Formula & Space group & Case & Method & Remark & Result \\
\hline
wurtzite ZnO & P63mc & Al on Zn's site next to N on O's site, charge 0, Cs symmetry, local vibrational mode: the 3rd highest of 9 & PBEsol at r²SCAN's lattice & its lab check passed, but had no case like this & harmonic wavenumber ν̃ 629 1/cm \\
free-standing cubic (P-43m) ZrO2(111) slab with 5 cation layers & - & at -3% biaxial strain, bare, held to its symmetry & one-shot HSE06 on r²SCAN+rVV10 orbitals and geometries & not checked against measurements; keeps its phase only while its symmetry is held; the k-mesh can miss a band edge & ionisation energy of the positively polarised face 7.71 eV; ionisation potential at the negatively polarised face 8.21 eV; depth of the conduction band minimum below the vacuum level of the positive polar face 2.24 eV; electron affinity χ of the negatively poled surface 2.74 eV; computed band-gap energy (counting any surface states) 5.47 eV \\
TiN & Fm-3m, no. 225 & self-supporting film (orientation (100), thickness 0.64 nm), thickness: 3 atomic layers, top-side adsorbate: ordered N at 5.6 atoms/nm², temperature: 300 K, transport direction: [011] & PBEsol on rescaled r²SCAN geometries & not checked against measurements & ballistic electrical conductance per unit transverse length 7.36 G₀/nm; ballistic conductance per unit cross-sectional area 0.904 ×10¹⁵ S/m²; conductance per unit cross section relative to bulk in the ballistic limit 0.712; σ/σ_bulk (same constant τ) 0.580; G_bal/G_bal,clean along the same crystal direction 0.756 \\
amorphous In-Ga-Zn oxide (In:Ga:Zn = 3:1:1) & - & In atom (bonded to 6 O; 3.81 Å from the defect) at an O vacancy (charge 0; the missing O was bonded to 3 In; nearest metals In at 1.9 Å, In at 1.9 Å, In at 2.0 Å, Ga at 3.5 Å and In at 3.8 Å) & r²SCAN & not checked against measurements; a learned potential made the glass; with the core hole its sign may differ & initial-state ΔBE(In 1s) vs. the In mean in the defect-free film 0.04 eV; change in the atom's initial-state In 1s binding energy on introducing the defect 0.06 eV \\
β-Si3N4(0001) with 6.0 OH/nm² and 6.0 NH/nm² & - & reaction aniline → NHPh* + H* (by N-H scission, opening one of the surface's Si-N bonds), in-plane cell area 1.50 nm², pressure of the gas 10 Pa & transition-state theory on r²SCAN+rVV10 & this method missed its lab check on sticking probabilities; the product can fall back, so it assumes a further step that takes 1 s; the slab has a lower form; with estimated vibrations & log10 of the site-normalised net rate (s⁻¹) at 150 °C, parallel reactions not considered -26.6; log10 of the site-normalised net rate (s⁻¹) at 250 °C, parallel reactions not considered -24.2; log10 of the site-normalised net rate (s⁻¹) at 350 °C, parallel reactions not considered -22.6; log10 of the site-normalised net rate (s⁻¹) at 450 °C, parallel reactions not considered -21.5 \\
pristine molybdenum (110) substrate & - & surface Mo atom (bonded to 10 Mo, and to F and S of the adsorbate; level with the adsorbate-free surface's top heavy atom; one of 3 alike) beside reacted SF6 (split into S (on Mo) and 6 × F (on Mo)), adsorbate coverage of 0.89 per nm² & r²SCAN+rVV10 & other products may be lower & shortest Mo–Mo bond length 2.64 Å; maximum bond distance r_max(Mo–Mo) 3.17 Å; Mo–F bond length to the adsorbate 2.16 Å; Mo–S bond length to the adsorbate 2.81 Å \\
gamma-ZrH & - & structure optimized with r2SCAN & HSE06 + Boltzmann transport with a constant relaxation time & the same calculation in r2SCAN missed its lab check on Hall coefficients for a constant mean free path; the mean Hall coefficient's sign depends on the scattering that is assumed; so anisotropic that a polycrystal's value can lie far from the mean & ordinary Hall effect (OHE) coefficient in a weak a-axis magnetic field at 295 K (negative for electrons) -0.295 ×10⁻¹⁰ m³/C; 295 K low-field ordinary Hall coefficient (B along c, electrons negative, holes positive) 1.82 ×10⁻¹⁰ m³/C; directional mean of the ordinary Hall coefficient for ωcτ ≪ 1 at 295 K (RH < 0 for electrons) 0.411 ×10⁻¹⁰ m³/C \\
amorphous InGaO_x (In/Ga = 3/1) & - & In atom (bonded to 5 O; 2.27 Å from the defect) at an O vacancy (charge +2; the missing O was bonded to 3 In and 1 Ga; nearest metals Ga at 1.9 Å, In at 2.3 Å, In at 2.5 Å, In at 2.5 Å and In at 3.4 Å) & r²SCAN & such values missed their lab check, which had only other elements; a learned potential made the glass; includes a lasting rearrangement of the glass & ¹¹⁵In nuclear quadrupole coupling constant (C_Q) -376 MHz; electric-field-gradient (EFG) asymmetry η 0.73 \\
surface reaction CHNH_ads → CH_ads + NH_ads on Mo3Si(110), Si termination & - & - & rev-vdW-DF2 & this method missed its lab check & activation energy (Ea) relative to the adsorbed reactant state 0.95 eV \\
bare monoclinic HfO2(-111) & - & C atom (bonded to 3 H and In, and to Hf of the surface) of intact adsorbed InMe3, coverage 0.76 per nm² & r²SCAN on r²SCAN+rVV10 geometries & - & net Bader charge of the carbon atom in the ground state -0.53 e; final-state Bader charge of C, including the core-hole charge -1.24 e; adsorbate's uptake of Bader electrons in response to core ionisation (overstates the charge transfer) 0.18 \\
amorphous InGaZnO_x (In/Ga/Zn molar ratio 2/1/2) & - & O atom (bonded to 2 In, 1 Ga and 1 Zn; 2.91 Å from the defect) at an O vacancy (charge 0; the missing O was bonded to 2 In and 2 Zn; nearest metals Zn at 1.6 Å, Zn at 1.7 Å, In at 1.9 Å, In at 2.6 Å and Ga at 3.4 Å) & HSE06 on r²SCAN geometries & such values missed their lab check; a learned potential made the glass; the sign means little, as η is near 1 & ¹⁷O C_Q -2.73 MHz \\
gaseous GaMe3(NH3) & - & name: amminetrimethylgallium & binary-encounter-Bethe (BEB) theory on Hartree-Fock orbitals with an ωB97M-V threshold & not checked against measurements & peak value of the total electron ionisation cross-section Q_ion 15.8 Å²; E(σ_max) for electron-impact ionization 73 eV \\
amorphous phase of InGaZnO4 (3 K/ps quench) & - & O atom (bonded to 3 In; 1.70 Å from the defect) at interstitial H (charge +1; as a hydroxyl; nearest metals Ga at 2.3 Å, In at 2.5 Å, In at 2.8 Å, In at 3.1 Å and Zn at 3.2 Å) & r²SCAN & not checked against measurements; a learned potential made the glass; without the cell's charged background, about 0.2 eV higher per unit of positive charge; with the core hole its sign may differ & initial-state ΔBE(O 1s) vs. the O mean in the defect-free film -0.28 eV; change in the atom's initial-state O 1s binding energy on introducing the defect 0.38 eV \\
gaseous NbEtF4 & - & name: ethyltetrafluoroniobium & ωB97M-V without VV10//ωB97X-D3(BJ) & not checked against measurements & isotropic static electronic polarizability 10.1 Å3 \\
a-Ga2O3 & - & O atom (bonded to 3 Ga; 2.43 Å from the defect) at an O vacancy holding one H (charge +1; as H on metal; the missing O was bonded to 4 Ga; nearest metals Ga at 1.8 Å, Ga at 2.1 Å, Ga at 2.2 Å, Ga at 2.3 Å and Ga at 3.4 Å) & r²SCAN & such values missed their lab check; a learned potential made the glass; the sign means little, as η is near 1 & ¹⁷O C_Q -4.86 MHz; electric-field-gradient (EFG) asymmetry η 0.92 \\
single Ru adatom on Ni(1 ML, pseudomorphic)/Co(0001) & - & - & transition-state theory on r²SCAN+rVV10 with RPBE's prefactor & not checked against measurements; the added element's arrangement is assumed; only a scale, as the barrier is under 3 kT & k_hop per path along the easiest direction (T = 250 °C) 1.4e+11 s⁻¹; k_hop per path along the easiest direction (T = 400 °C) 2.5e+11 s⁻¹ \\
amorphous InGaZnO_x (In/Ga/Zn molar ratio 1/1/2) & - & 18 In atoms, quenched, defect-free, sample ID 2 & r²SCAN & not checked against measurements; a learned potential made the glass & initial-state In 1s core-level shift (CLS) from the mean binding energy of all In sites, averaged over the 11 with 5 O nearest neighbours 0.09 eV; initial-state In 1s core-level shift (CLS) from the mean binding energy of all In sites, averaged over the 7 with 6 O nearest neighbours -0.14 eV \\
zinc-blende BP & - & La_B defect, charge q = 0, with off-site relaxation of La, n_def = 1×10²⁰ cm⁻³ & r²SCAN + T-matrix and Boltzmann transport & this method missed its lab check; rough, as an atom is too loosely held to be harmonic & lattice thermal conductivity at room temperature with a boundary scattering length of 20 nm 24.0 W/mK; lattice thermal conductivity at room temperature with a boundary scattering length of 100 nm 47.6 W/mK; lattice thermal conductivity at room temperature with a boundary scattering length of 1000 nm 69.8 W/mK \\
W(110) with 5.3 Cl per nm² on its terrace & - & etch step *WOCl2 + *Cl → WOCl3(g) (the W is an adatom, and takes Cl from the terrace), 1.13 nm² cell & rev-vdW-DF2//r²SCAN+rVV10 & not checked against measurements; the open-shell product is less sure & reaction energy to the separated products 4.67 eV; energy change on desorption of the gaseous product 4.35 eV; ΔE_des of the volatile product from its most stable adsorbed configuration located 4.68 eV \\
180° wall between polar domains on the (21-30) plane of wurtzite BeO & - & IDB* inversion domain boundary, kinks every 2½ unit cells, wall step by motion of these kinks & r²SCAN & not checked against measurements & domain wall formation energy per unit area 241.8 mJ/m²; domain-wall migration barrier per unit area 193.3 mJ/m²; polarization difference across the domain wall 247.8 μC/cm2 \\
gaseous ScHCl2 & - & name: dichlorohydridoscandium & ωB97M-V//ωB97X-D3(BJ) & not checked against measurements & vertical ionization energy 10.92 eV; AIE (cation rearranges) 9.12 eV; vertical EA 1.30 eV; EA (adiabatic) 1.58 eV; E(neutral) − E(anion) at the anion's equilibrium geometry 1.83 eV \\
gas-phase reaction TaH5 → TaH4 + H & - & - & a collision-limit estimate on CCSD(T)//PBE0-D3(BJ) & not checked against measurements; the program warned about an electronic state & upper limit of log10 k∞ (k∞ in s⁻¹) at 200 °C -13.0; upper limit of log10 k∞ (k∞ in s⁻¹) at 300 °C -7.9; upper limit of log10 k∞ (k∞ in s⁻¹) at 400 °C -4.3 \\
RP-type layered perovskite Sr2ZrO4 & - & P42/ncm space group, no applied stress, a ≤ b in the frame of the ideal RP cell & PBEsol on r²SCAN+rVV10 geometries & not checked against measurements & average Born effective charge of Sr along the a axis 2.35 e; average Born effective charge of Sr along the b axis 2.35 e; average Born effective charge of Sr along the c axis 2.63 e; average Born effective charge of Zr along the a axis 5.85 e; average Born effective charge of Zr along the b axis 5.85 e; average Born effective charge of Zr along the c axis 4.98 e \\
gas-phase Ni(OH)⁺ production via e⁻ + Ni(OH)2 → Ni(OH)⁺ + OH + 2e⁻ & - & - & CCSD(T)//ωB97X-D3(BJ) & not checked against measurements & thermochemical threshold Eth(0 K) 12.57 eV \\
4H-SiC & P63mc, no. 186 & V_Si defect, 4H polytype, charge -1, spin 3/2, on the hexagonal site of Si, about C3v symmetry, nucleus: C with 4 Si at 1.88 to 1.90 Å, 2.96 Å from the atom with the most spin, mean of 3 alike & r²SCAN on HSE06 geometries & - & site spin magnetisation (Voronoi-cell integration) 0.029 electrons \\
Pt3In7 & Im-3m, no. 229 & structure optimized with r2SCAN & LAK + Boltzmann transport with a constant mean free path & the same calculation in r2SCAN missed its lab check; the mean Hall coefficient's sign depends on the scattering that is assumed & low-field Hall coefficient R0 at T = 295 K 2.47 ×10⁻¹⁰ m³/C \\
gas-phase reaction SnH3(vinyl) → SnH2 + C2H4 & - & - & transition-state theory on PBE0-D3(BJ) & not checked against measurements & decadic logarithm of k∞ in s⁻¹ at a temperature of 200 °C -10.2; decadic logarithm of k∞ in s⁻¹ at a temperature of 300 °C -6.1; decadic logarithm of k∞ in s⁻¹ at a temperature of 400 °C -3.2 \\
amorphous InZnO_x (In/Zn = 5/1) & - & In atom (bonded to 5 O; 3.59 Å from the defect) at an O vacancy holding one H (charge +1; as H on metal; the missing O was bonded to 1 In and 2 Zn; nearest metals In at 1.8 Å, Zn at 2.1 Å, Zn at 2.7 Å, In at 3.6 Å and In at 3.6 Å) & r²SCAN & not checked against measurements; a learned potential made the glass; without the cell's charged background, about 0.2 eV higher per unit of positive charge; with the core hole its sign may differ & initial-state ΔBE(In 1s) vs. the In mean in the defect-free film -0.14 eV; change in the atom's initial-state In 1s binding energy on introducing the defect 0.07 eV \\
HF2⁻-mediated cleavage of the Si-O bond of Si(OH)3-OH in water & - & 1 further explicit water, etchant at 1 mol/L, associative path & ωB97M-V/C-PCM//B3LYP-D4 & this method missed its lab check; with so few waters the separated reactants lie too high, so the etchant seems too reactive & free energy of the pre-reaction complex with respect to the isolated reactants at 25 °C 4.9 kJ/mol; free energy of the Si–F bond-forming transition state TS1 relative to the isolated reactants at 25 °C 37.6 kJ/mol; Gibbs free energy of the intermediate (adduct) relative to the separated reactants at 25 °C 22.9 kJ/mol; free energy of the second transition state (Si–O bond breaking and hydrogen transfer) with respect to the isolated reactants at 25 °C 29.1 kJ/mol; Gibbs free energy of the product complex relative to the separated reactants at 25 °C -3.5 kJ/mol \\
gaseous CHFCl & - & name: chlorofluoromethyl radical & binary-encounter-Bethe (BEB) theory on Hartree-Fock orbitals with an ωB97M-V threshold & not checked against measurements & E(σ_max) for electron-impact ionization 86 eV \\
gaseous SbI2 & - & - & PBE0-D3(BJ) & - & central-atom-to-ligand Sb-I distance 2.699 Å; intrinsic atomic orbital (IAO) charge of the central Sb atom 0.35 e; Q_Bader of the central Sb 0.68 e \\
antiparallel bilayer of WS2 in AbA CbC stacking & - & sites labeled bottom to top, uppercase for anions and lowercase for cations & r²SCAN+rVV10 & not checked against measurements & energy difference ΔE with respect to the AbA BaB stacking order 17.37 meV per unit cell \\